First-principles data

Calculations on an In atom (bonded to 6 O at 2.12 to 2.34 Å) in a-InGaO (In:Ga = 2:1) (undefected host, quenched structure no. 8) with r²SCAN with semicore states (remark: such values missed their lab check, which had only other elements; a learned potential made the glass) yield a C_Q (e²qQ/h) of ¹¹⁵In of -245 MHz.
Calculations on an In atom (bonded to 6 O; 3.05 Å from the defect) at interstitial H (charge +1; as a hydroxyl; nearest metals In at 2.5 Å, In at 2.7 Å, In at 2.9 Å, In at 3.0 Å and In at 3.1 Å) in a-InGaO (In:Ga = 3:1) with HSE06 on r²SCAN geometries (remark: such values missed their lab check, which had only other elements; a learned potential made the glass; the sign means little, as η is near 1) yield a C_Q (e²qQ/h) of ¹¹⁵In of -198 MHz.
With HSE06 on r²SCAN geometries, we obtain for an In atom (bonded to 6 O; 2.74 Å from the defect) at an O vacancy holding two H (charge +2; as one H on metal and a hydroxyl; the missing O was bonded to 1 In, 1 Ga and 1 Zn; nearest metals Zn at 1.9 Å, Ga at 1.9 Å, In at 2.3 Å, Ga at 3.3 Å and In at 3.7 Å) in amorphous In-Ga-Zn oxide (In:Ga:Zn = 3:2:1) (remark: such values missed their lab check, which had only other elements; a learned potential made the glass) a C_Q (e²qQ/h) of ¹¹⁵In of -308 MHz.
Calculations on an In atom (neighbours O at 2.10, 2.13, 2.13 and 2.16 Å; H at 1.89 Å; nearest metal In at 3.25 Å; 1.89 Å from the defect) at an O vacancy holding one H (charge -1; as H on metal; the missing O was bonded to 3 In; nearest metals In at 1.8 Å, In at 2.3 Å, In at 2.5 Å, Zn at 2.9 Å and Ga at 3.0 Å) in a-In–Ga–Zn–O with cation ratio In:Ga:Zn = 2:3:1 with LAK on r²SCAN geometries (remark: such values missed their lab check, which had only other elements; a learned potential made the glass; metals trap two of the electrons, and in HSE06 such forms are almost never as stable as charge +1) yield a C_Q (e²qQ/h) of ¹¹⁵In of 189 MHz and an electric field gradient asymmetry parameter of 0.47.
With LAK on r²SCAN geometries, we obtain for an In atom (bonded to 6 O at 2.10 to 2.36 Å) in a-In–Ga–Zn–O with cation ratio In:Ga:Zn = 1:3:6 (undefected host, quenched structure no. 8) (remark: such values missed their lab check, which had only other elements; a learned potential made the glass; the sign means little, as η is near 1) a C_Q (e²qQ/h) of ¹¹⁵In of -188 MHz.
Calculations on an In atom (bonded to 4 O and 1 H; to 5 O without the defect; 2.21 Å from the defect) at an O vacancy holding one H (charge +1; as H on metal; the missing O was bonded to 4 In and 1 Zn; nearest metals Zn at 2.1 Å, In at 2.3 Å, In at 2.3 Å, In at 2.5 Å and In at 2.7 Å) in a-InZnO (In:Zn = 2:1) with r2SCAN meta-GGA (remark: such values missed their lab check, which had only other elements; a learned potential made the glass) yield a C_Q (e²qQ/h) of ¹¹⁵In of 186 MHz and an electric field gradient asymmetry parameter of 0.68.
With r2SCAN meta-GGA, we obtain for an In atom (bonded to 5 O; to 6 O without the defect; 2.13 Å from the defect) at an O vacancy (charge +2; the missing O was bonded to 4 In; nearest metals In at 2.1 Å, In at 2.2 Å, In at 2.5 Å, In at 2.6 Å and Zn at 3.4 Å) in a-In–Ga–Zn–O with cation ratio In:Ga:Zn = 10:1:1 (remark: such values missed their lab check, which had only other elements; a learned potential made the glass; the sign means little, as η is near 1) a C_Q (e²qQ/h) of ¹¹⁵In of 160 MHz and an electric field gradient asymmetry parameter of 0.92.
Calculations on an In atom (bonded to 5 O; to 6 O without the defect; 2.66 Å from the defect) at interstitial H (charge -1; as a hydroxyl; nearest metals In at 2.5 Å, In at 2.5 Å, Zn at 2.5 Å, In at 2.6 Å and In at 2.7 Å) in a-In–Ga–Zn–O with cation ratio In:Ga:Zn = 5:1:3 with HSE06 on r²SCAN geometries (remark: such values missed their lab check, which had only other elements; a learned potential made the glass; it may ionize in a larger cell; metals trap two of the electrons, and in HSE06 such forms are almost never as stable as charge +1; includes a lasting rearrangement of the glass) yield a C_Q (e²qQ/h) of ¹¹⁵In of -170 MHz.
Calculations on an In atom (neighbours O at 2.18, 2.19, 2.30, 2.37 and 2.45 Å; H at 1.72 Å; nearest metal Ga at 3.10 Å; 1.72 Å from the defect) at an O vacancy with one H 3.2 Å away (charge -1; as H on metal; the missing O was bonded to 2 In, 1 Ga and 1 Zn; the metals nearest to the vacant site are Ga at 1.5 Å, In at 1.9 Å, In at 2.1 Å, Ga at 3.7 Å and In at 3.8 Å) in amorphous In-Ga-Zn oxide (In:Ga:Zn = 4:1:1) with r2SCAN meta-GGA (remark: such values missed their lab check, which had only other elements; a learned potential made the glass; it may ionize in a larger cell; metals trap two of the electrons, and in HSE06 such forms are almost never as stable as charge +1; includes a lasting rearrangement of the glass) yield a C_Q (e²qQ/h) of ¹¹⁵In of -408 MHz and an electric field gradient asymmetry parameter of 0.41.
Calculations on an In atom (bonded to 7 O; 3.41 Å from the defect) at an O vacancy holding one H (charge +1; as H on metal; the missing O was bonded to 2 Ga; nearest metals Ga at 1.8 Å, Ga at 2.0 Å, Ga at 2.7 Å, In at 3.3 Å and In at 3.6 Å) in a-InGaO (In:Ga = 1:2) with LAK on r²SCAN geometries (remark: such values missed their lab check, which had only other elements; a learned potential made the glass) yield a C_Q (e²qQ/h) of ¹¹⁵In of -66 MHz.
Calculations on an In atom (bonded to 6 O; 3.52 Å from the defect) at an O vacancy with one H 3.9 Å away (charge -1; as H on metal; the missing O was bonded to 1 In, 2 Ga and 1 Zn; the metals nearest to the vacant site are Ga at 1.8 Å, In at 2.0 Å, In at 2.2 Å, Zn at 2.5 Å and In at 3.2 Å) in a-In–Ga–Zn–O with cation ratio In:Ga:Zn = 1:2:1 with HSE06 on r²SCAN geometries (remark: such values missed their lab check, which had only other elements; a learned potential made the glass; the structure isn't a minimum in HSE06; metals trap two of the electrons, and in HSE06 such forms are almost never as stable as charge +1) yield a C_Q (e²qQ/h) of ¹¹⁵In of -436 MHz.
With HSE06 on r²SCAN geometries, we obtain for an In atom (bonded to 5 O; 4.00 Å from the defect) at an O vacancy with one H 2.5 Å away (charge -1; as H on metal; the missing O was bonded to 3 In; the metals nearest to the vacant site are In at 1.9 Å, In at 2.2 Å, In at 2.4 Å, In at 2.5 Å and Ga at 3.6 Å) in a-In–Ga–Zn–O with cation ratio In:Ga:Zn = 5:1:6 (remark: such values missed their lab check, which had only other elements; a learned potential made the glass; it may ionize in a larger cell; metals trap two of the electrons, and in HSE06 such forms are almost never as stable as charge +1; includes a lasting rearrangement of the glass) a C_Q (e²qQ/h) of ¹¹⁵In of -189 MHz.
With HSE06 on r²SCAN geometries, we obtain for an In atom (with a share of the trapped electrons; neighbours O at 2.17, 2.18, 2.19 and 2.20 Å; H at 2.41 Å; nearest metal Ga at 2.71 Å; 2.07 Å from the defect) at an O vacancy with one H 2.3 Å away (charge -1; as H on metal; the missing O was bonded to 3 In and 1 Ga; the metals nearest to the vacant site are Ga at 1.8 Å, In at 2.1 Å, In at 2.3 Å, In at 2.7 Å and Zn at 3.0 Å) in a-In–Ga–Zn–O with cation ratio In:Ga:Zn = 3:1:2 (remark: such values missed their lab check, which had only other elements; a learned potential made the glass; the structure isn't a minimum in HSE06; it may ionize in a larger cell; metals trap two of the electrons, and in HSE06 such forms are almost never as stable as charge +1) a C_Q (e²qQ/h) of ¹¹⁵In of 229 MHz and an electric field gradient asymmetry parameter of 0.76.
Calculations on an In atom (bonded to 6 O; 3.57 Å from the defect) at an O vacancy holding one H (charge -1; as H on metal; the missing O was bonded to 1 In and 2 Zn; nearest metals Zn at 1.7 Å, In at 1.9 Å, Zn at 2.0 Å, Zn at 3.1 Å and Zn at 3.4 Å) in a-InZnO (In:Zn = 1:1) with r2SCAN meta-GGA (remark: such values missed their lab check, which had only other elements; a learned potential made the glass; it may ionize in a larger cell; metals trap two of the electrons, and in HSE06 such forms are almost never as stable as charge +1) yield a C_Q (e²qQ/h) of ¹¹⁵In of 64 MHz and an electric field gradient asymmetry parameter of 0.50.
With LAK on r²SCAN geometries, we obtain for an In atom (bonded to 6 O at 2.07 to 2.44 Å) in a-InGaO (In:Ga = 1:5) (undefected host, quenched structure no. 5) (remark: such values missed their lab check, which had only other elements; a learned potential made the glass) a C_Q (e²qQ/h) of ¹¹⁵In of 335 MHz.
Calculations on an In atom (bonded to 5 O; 3.96 Å from the defect) at an O vacancy (charge +2; the missing O was bonded to 3 In; nearest metals In at 2.3 Å, In at 2.5 Å, In at 3.0 Å, In at 3.6 Å and In at 3.7 Å) in a-InZnO (In:Zn = 5:1) with HSE06 on r²SCAN geometries (remark: such values missed their lab check, which had only other elements; a learned potential made the glass; includes a lasting rearrangement of the glass) yield a C_Q (e²qQ/h) of ¹¹⁵In of 177 MHz.
With LAK on r²SCAN geometries, we obtain for an In atom (bonded to 5 O; 3.99 Å from the defect) at an O vacancy holding two H (charge 0; as two H on metals; the missing O was bonded to 1 In, 1 Ga and 2 Zn; nearest metals Ga at 1.8 Å, Zn at 2.1 Å, In at 2.4 Å, Zn at 2.6 Å and Ga at 3.3 Å) in amorphous In-Ga-Zn oxide (In:Ga:Zn = 1:1:4) (remark: such values missed their lab check, which had only other elements; a learned potential made the glass) a C_Q (e²qQ/h) of ¹¹⁵In of 79 MHz.
With r²SCAN with semicore states, we obtain for an In atom (bonded to 6 O at 2.09 to 2.32 Å) in a-InZnO (In:Zn = 1:2) (undefected host, quenched structure no. 5) (remark: such values missed their lab check, which had only other elements; a learned potential made the glass) a C_Q (e²qQ/h) of ¹¹⁵In of -252 MHz.
With r2SCAN meta-GGA, we obtain for an In atom (bonded to 4 O and 1 H; to 5 O without the defect; 1.89 Å from the defect) at interstitial H (charge -1; as H on metal; nearest metals Zn at 1.6 Å, In at 1.9 Å, Ga at 3.4 Å, Zn at 3.5 Å and Zn at 3.5 Å) in a-In–Ga–Zn–O with cation ratio In:Ga:Zn = 2:1:2 (remark: such values missed their lab check, which had only other elements; a learned potential made the glass; usually not the lowest form at this charge) a C_Q (e²qQ/h) of ¹¹⁵In of -209 MHz and an electric field gradient asymmetry parameter of 0.88.
With HSE06 on r²SCAN geometries, we obtain for an In atom (bonded to 5 O; to 6 O without the defect; 2.57 Å from the defect) at an O vacancy (charge 0; the missing O was bonded to 3 In and 1 Zn; nearest metals Zn at 1.5 Å, In at 2.1 Å, In at 2.1 Å, In at 2.6 Å and In at 3.5 Å) in a-In–Ga–Zn–O with cation ratio In:Ga:Zn = 2:1:1 (remark: such values missed their lab check, which had only other elements; a learned potential made the glass; it may ionize in a larger cell; the sign means little, as η is near 1) a C_Q (e²qQ/h) of ¹¹⁵In of 231 MHz.
With LAK on r²SCAN geometries, we obtain for an In atom (bonded to 6 O; 3.59 Å from the defect) at an O vacancy with one H 3.2 Å away (charge -1; as H on metal; the missing O was bonded to 1 In and 2 Ga; the metals nearest to the vacant site are In at 1.7 Å, Ga at 1.7 Å, Ga at 2.2 Å, Ga at 2.6 Å and Ga at 3.5 Å) in a-InGaO (In:Ga = 1:1) (remark: such values missed their lab check, which had only other elements; a learned potential made the glass; metals trap two of the electrons, and in HSE06 such forms are almost never as stable as charge +1; includes a lasting rearrangement of the glass) a C_Q (e²qQ/h) of ¹¹⁵In of -243 MHz.
With r2SCAN meta-GGA, we obtain for an In atom (bonded to 6 O; 3.37 Å from the defect) at interstitial H (charge +1; as a hydroxyl; nearest metals In at 2.5 Å, In at 2.6 Å, In at 2.6 Å, In at 3.0 Å and In at 3.4 Å) in non-crystalline In₂O₃ (remark: such values missed their lab check, which had only other elements; a learned potential made the glass; the sign means little, as η is near 1) a C_Q (e²qQ/h) of ¹¹⁵In of 125 MHz and an electric field gradient asymmetry parameter of 0.95.
With r2SCAN meta-GGA, we obtain for an In atom (bonded to 6 O; to 5 O without the defect; 2.85 Å from the defect) at interstitial H (charge -1; as a hydroxyl; nearest metals In at 2.6 Å, Zn at 2.8 Å, In at 2.8 Å, In at 2.9 Å and In at 3.0 Å) in amorphous In-Ga-Zn oxide (In:Ga:Zn = 3:1:1) (remark: such values missed their lab check, which had only other elements; a learned potential made the glass; it may ionize in a larger cell; metals trap two of the electrons, and in HSE06 such forms are almost never as stable as charge +1; includes a lasting rearrangement of the glass) a C_Q (e²qQ/h) of ¹¹⁵In of -227 MHz and an electric field gradient asymmetry parameter of 0.76.
Calculations on an In atom (bonded to 5 O; 3.04 Å from the defect) at an O vacancy (charge +2; the missing O was bonded to 2 In and 1 Zn; nearest metals Zn at 2.4 Å, Zn at 2.6 Å, In at 2.7 Å, In at 3.0 Å and In at 3.1 Å) in a-In–Ga–Zn–O with cation ratio In:Ga:Zn = 2:1:3 with r2SCAN meta-GGA (remark: such values missed their lab check, which had only other elements; a learned potential made the glass) yield a C_Q (e²qQ/h) of ¹¹⁵In of -182 MHz and an electric field gradient asymmetry parameter of 0.62.
Calculations on an In atom (with a share of the trapped electrons; neighbours O at 2.12, 2.17, 2.25 and 2.30 Å; nearest metal In at 2.85 Å; 4.11 Å from the defect) at interstitial H (charge -1; as a hydroxyl; nearest metals Zn at 2.5 Å, In at 2.5 Å, Zn at 2.6 Å, In at 2.7 Å and Zn at 2.7 Å) in a-InZnO (In:Zn = 1:3) with LAK on r²SCAN geometries (remark: such values missed their lab check, which had only other elements; a learned potential made the glass; it may ionize in a larger cell; metals trap two of the electrons, and in HSE06 such forms are almost never as stable as charge +1; the sign means little, as η is near 1) yield a C_Q (e²qQ/h) of ¹¹⁵In of 243 MHz and an electric field gradient asymmetry parameter of 0.93.